Calculated properties

hydroxylated anatase TiO2(001) surface (4.7 terminal OH/nm²), C atom (in C4H8O; bonded to H, O and C, and to O of the surface) of reacted butanal (turned into C4H9O2 (with OH from the slab, on Ti)), surface coverage 0.78 nm⁻² / r2SCAN+rVV10 (remark: the real surface's full reconstruction is left out; other products may be lower) / d_C-H: 1.10 Å / d_C-O: 1.42 Å / carbon–carbon bond length: 1.51 Å / d(C–O_surf): 1.41 Å / z coordinate relative to the highest non-hydrogen atom of the slab without adsorbate: 1.3 Å
hydroxylated (101) face of α-cristobalite SiO2 with 4.9 OH nm⁻² present as single silanols, band of the Si-O stretch of OH bonded to Hf and Si (one mode per cell) at the reacting site after the step O-Hf(OMe)3* + H2O → O-Hf(OH)(OMe)2* + MeOH (earlier: Hf(OMe)4 monomer binds at O-H and loses OMe as MeOH), 1.6 nm² surface cell / rev-vdW-DF2 (remark: the product may have lower forms) / d_avg of the bonds involved in the stretching mode: 1.680 Å
reaction Co(iPr-dad)2* → Co(CH3CH(CH3)NCHCNCH(CH3)CH3)(iPr-dad)* + H* on Si-terminated CoSi2(111) precovered with 4.0 CH3 per nm², 1.49 nm² cell, iPr-dad: 1,4-diisopropyl-1,4-diazabutadiene / harmonic transition-state theory on RPBE//rev-vdW-DF2 (remark: the layer rearranges into a higher form than its reference, and a lower one may exist; may be too fast, as any rise to the separated fragments isn't counted; the reactant is unbound in this method, so this means little) / log10 k_fwd (s⁻¹) at 200 °C: -0.9 / log10 k_fwd (s⁻¹) at 300 °C: 1.4 / log10 k_fwd (s⁻¹) at 400 °C: 3.1
bare tetragonal SrTiO3(001), TiO2-ended, ordered monolayer of the carboxylic acid C11H5F17O2 (R-COOH → RCOO* + H*, R = 1H,1H,2H,2H-perfluorodecyl, H* on a surface anion), 1.65 molecules/nm², 1 per cell / r2SCAN+rVV10 on rev-vdW-DF2 geometries (remark: not checked against measurements) / energy change per molecule on reaction of the gas with the uncoated surface (negative if energy is released): -3.49 eV
amorphous Ga2O3, O atom (bonded to 3 Ga; 3.06 Å from the defect) (the higher in coupling of 2 such) at an O vacancy with one H 3.0 Å away (charge -1; as H on metal; the missing O was bonded to 3 Ga; the metals nearest to the vacant site are Ga at 1.5 Å, Ga at 1.8 Å, Ga at 2.3 Å, Ga at 3.2 Å and Ga at 3.5 Å) / HSE06 on r2SCAN geometries (remark: such values missed their lab check; a learned potential made the glass; metals trap two of the electrons) / C_Q(¹⁷O): 5.17 MHz
CH3CHOH adsorbed on the (111) face of iridium with an existing adlayer of 1.9 EtCp/nm², supercell area of 1.61 nm² / r2SCAN+rVV10//rev-vdW-DF2 (remark: the same calculation in rev-vdW-DF2 missed its lab check on clean surfaces) / formation energy taking CH4(g), H2O(g) and H2(g) as reference states: 1.37 eV
homogeneous gas reaction in which TiBr4 and TiCl4 swap ligands to yield TiBr3Cl and TiBrCl3 / ωB97M-V//ωB97X-D3(BJ) (remark: not checked against measurements) / enthalpy change at 298 K from the separated reactants to the singlet activated complex of step 1 of 2: 14.4 kJ mol⁻¹
transition state for acid hydrolysis of the Al-N bond of AlF2(H2O)-NHAl(OH)2(H2O) (an AlN cluster model) by H3O⁺ in water, 3 further explicit waters, etchant at 1 mol/L, hydrolysis; at this point: Al-N breaks / ωB97M-V/SMD//B3LYP-D4 / bond order (Wiberg) of the Al–N linkage to the departing fragment: 0.07 / net atomic charge of the aluminum centre from intrinsic atomic orbitals: 1.59 e / IAO partial charge of the leaving nitrogen atom: -1.09 e
ordered In0.25Al0.75P (P-43m, no. 215), Na replacing Al, atomically ordered alloy / r2SCAN with HSE06 band edges + a polaron self-interaction correction (remark: a charge may not be stable; such peaks were too low in GaN) / PL peak position for radiative electron capture by the -1 charge state: 0.95 eV
gas-phase adduct of W(CO)5 with HF preceding oxidative addition to form WHF(CO)5, singlet state / PW6B95-D3(BJ)//ωB97X-D3(BJ) (remark: not checked against measurements) / enthalpy relative to the separated reactants at 298 K: -42.7 kJ mol⁻¹
slab model of the orthorhombic Pca21 Hf0.5Zr0.5O2 (010) surface (free-standing, 6 cation layers), alternating hafnium and zirconium planes, polar along c, oxygen atoms added in peroxide form, 2 for every 27 Å² of each face / r2SCAN+rVV10 (remark: not checked against measurements; the k-mesh can miss a band edge) / depth of the valence band maximum below the higher of the two surface vacuum levels: 7.99 eV / ionisation energy on the lower-vacuum-level side: 6.83 eV / higher-vacuum-level-side electron affinity: 5.03 eV / depth of the conduction band minimum below the lower of the two surface vacuum levels: 3.86 eV
Mo(110) with no preadsorbed species, band of the wag of H bonded to Mo and Si (one mode per cell) at the reacting site after the step SiH4 → SiH3* + H*, 1.1 nm² surface cell / DFT-PBEsol (remark: not checked against measurements; the product may have lower forms) / surface-normal component of the infrared intensity per cell: 0.0 km/mol
Si–Si scission by aqueous HF/H3O⁺ in SiH2F-SiH3 (Si cluster model), with 3 extra water molecules treated explicitly, 1 mol L⁻¹ preassembled etchant, via an associative pathway / PBE0-D3(BJ)/SMD//B3LYP-D4 (remark: this method missed its lab check; in ωB97M-V/SMD it lies below a neighboring minimum, so is no barrier from that side) / ΔG at 25 °C from the separated reactants to the first transition state (Si–F bond formation with hydrogen transfer): 45.6 kJ mol⁻¹
reaction of W(CH3O)F5 with CH3OH to form W(CH3O)2F4 and HF in the gas phase / ωB97M-V//ωB97X-D3(BJ) / transmission coefficient κ (Eckart tunneling, highest TS, 100 °C): 1 / transmission coefficient κ (Eckart tunneling, highest TS, 200 °C): 1 / transmission coefficient κ (Eckart tunneling, highest TS, 300 °C): 1 / transmission coefficient κ (Eckart tunneling, highest TS, 400 °C): 1
CH3CHNH adsorbate on Pt(111) / optB88-vdW//rev-vdW-DF2 (remark: the same calculation in rev-vdW-DF2 missed its lab check) / adsorption energy (negative values indicate binding): -1.41 eV / formation energy taking CH4(g), NH3(g) and H2(g) as reference states: 1.26 eV
Pt/Ta(110), single adatom at a close-packed step / DFT-PBEsol (remark: the same calculation in r2SCAN+rVV10 missed its lab check on barriers) / diffusion barrier for hops on the terrace above the step: 0.690 eV / step-edge diffusion barrier (hopping along the step's foot): 0.638 eV / step-down diffusion barrier via the hopping mechanism, relative to the upper-edge site: 1.169 eV / Schwoebel barrier for hopping over the step edge (descent saddle less terrace saddle): 0.625 eV / step-down diffusion barrier via atomic exchange, relative to the upper-edge site: 0.860 eV / additional step-edge barrier for exchange descent, taken as descent saddle energy minus terrace saddle energy: 0.316 eV
gaseous TaCl4(OAc), name: (acetato)tetrachlorotantalum / G0W0@ωB97X-D3(BJ)//ωB97X-D3(BJ) (remark: not checked against measurements) / ionisation energy of occupied level 7, counted from the highest, degenerate levels grouped: 12.5 eV / ionisation energy of occupied level 8, counted from the highest, degenerate levels grouped: 13.1 eV / ionisation energy of occupied level 9, counted from the highest, degenerate levels grouped: 13.1 eV / ionisation energy of occupied level 10, counted from the highest, degenerate levels grouped: 13.2 eV / ionisation energy of occupied level 11, counted from the highest, degenerate levels grouped: 13.8 eV / ionisation energy of occupied level 12, counted from the highest, degenerate levels grouped: 14.0 eV
4H-SiC, O replacing C complexed with Ti replacing Si, 4H polytype, charge -1, spin 1/2, on the hexagonal site of C and the quasi-cubic site of Si, about Cs symmetry, nucleus: Si with 4 C at 1.85 to 1.89 Å, 2.93 Å from the atom with the most spin, mean of 2 alike / DD-PBE0 on HSE06 geometries / spin-up minus spin-down electron count in the atom's Voronoi cell: 0.015 electrons
interstitial hydrogen in amorphous indium silicon oxide (In:Si = 5:1), charge state -1, H forms a hydroxyl on an O with two In neighbours (2.10, 2.12 Å), nearest other O 2.47 Å from H / DFT (r2SCAN) (remark: a learned potential made the glass; this method's wavenumbers just missed their lab check) / O-H stretching mode frequency (harmonic): 3713 cm-1 / O–H bond length: 0.968 Å / Bader net charge on hydrogen: 0.61 e
Mg single adatom on wurtzite-structure ZnO (10-10), no adsorbates / r2SCAN+rVV10 (remark: this method missed its lab check on metal adatoms; the adatom is metastable, as it's lower once it enters or rearranges the surface) / adsorption energy referenced to the isolated gas-phase atom (negative if bound): -2.038 eV
homogeneous gas reaction in which RhCl(CO)2 and In(CH3)3 swap ligands to yield Rh(CH3)(CO)2 and In(CH3)2Cl / CCSD(T)//ωB97X-D3(BJ) (remark: not checked against measurements) / reaction enthalpy ΔHr (298 K): -20.9 kJ mol⁻¹
gaseous SiPhF3, name: trifluoro(phenyl)silane / binary-encounter-Bethe (BEB) theory on G0W0 levels//ωB97X-D3(BJ) (remark: not checked against measurements) / electron energy E_max at peak ionization cross section: 85 eV
amorphous phase of In-Ga-Zn-O with 5:1:3 cation stoichiometry, In atom (bonded to 5 O; 3.90 Å from the defect) at an O vacancy holding two H (charge +2; as one H on metal and a hydroxyl; the missing O was bonded to 2 In and 2 Zn; nearest metals In at 1.9 Å, Zn at 2.1 Å, Zn at 2.2 Å, In at 2.6 Å and Zn at 3.7 Å) / HSE06 on r2SCAN geometries (remark: such values missed their lab check, which had only other elements; a learned potential made the glass) / quadrupole coupling constant C_Q of ¹¹⁵In: 298 MHz
reaction [Ge(OH)6]²⁻ + C2H6O2 ⇌ [Ge(C2H4O2)(OH)4]²⁻ + 2 H2O in aqueous solution, ligand, in any protonation state: ethylene glycol / ωB97M-V/SMD//B3LYP-D4 with no outer waters (remark: not checked against measurements, and ωB97M-V/SMD's mean absolute error on binding constants is 9.3 log units) / logarithm of the equilibrium constant (log_10 K) at 25 °C: 3.7 / standard reaction free energy ΔG° at 25 °C: -21.2 kJ mol⁻¹